Computed values

AlBN2 in R3m / HSE03 / calculated band gap 4.17 eV
Al3As2GaSb2 in Fmm2, biaxial ε∥ = +0.8%, (001) plane / GGA-PBE / longest distance from As to its first shell of neighbours 2.555 Å / strain normal to the (001) plane -0.738 %
Ge2MgO6Zn in R3, lattice parameters set to MgZnSn2O6 values / GGA-PBEsol / elastic Debye temperature 365.7 K
HfN in F-43m / GGA-PBE (remark: doubtful) / energy relative to the rocksalt structure 250.3 meV/atom
Au2Mn in I4/mmm, biaxial ε∥ = +3%, (001) plane / MACE-MPA-0 (machine-learned potential) / volume 17.9 Å³ per atom
zinc-blende ZnTe / GGA-PBEsol (remark: doubtful) / static permittivity 11.5 [measured: static permittivity 10.4 (zincblende)]
AlAsBiIn in R3m / GGA-PBE / lowest optical phonon at the zone centre (negative if imaginary) 37.68 cm⁻¹
CN4Ti4V in R3m / SevenNet-l3i5 (machine-learned potential) / bulk modulus 279 GPa
Co6MoNb in P-6m2 / r²SCAN / lattice constant a 5.085 Å / lattice constant c 4.074 Å / density 9.874 g/cm³ / mean distance to the nearest neighbour 2.458 Å
CdCu2O4Sn in P-3m1 / DFT-LDA / volume 12.1 Å³ per atom
AlAsGa3P3 in Cm, biaxial ε∥ = -1.5%, (001) plane / PBE+D3(BJ) / mean electron mass 0.14 electron masses
Zn5S3SeTe in Imm2, -1.5% biaxial strain in the (001) plane / GGA-PBEsol / volume 21.2 Å³ per atom